With r2SCAN+D3(BJ), we obtain for MgSn₅O₆ (P4mm, tetragonal) a hole mass (harmonic mean over directions) of 1.239 m_e. With DFT (PBE), we obtain for CePbAl₂O₆ (R32, rhombohedral) a hole mass (harmonic mean over directions) of 1.687 m_e.